Simulation summary

When Ta3V3SiGe2 (P-62m) is calculated with PBEsol+SOC (remark: doubtful: it includes the strain energy of another functional's geometry), the energy of mixing from TaVGe and TaVSi in the P-62m structure is -11.89 meV/atom.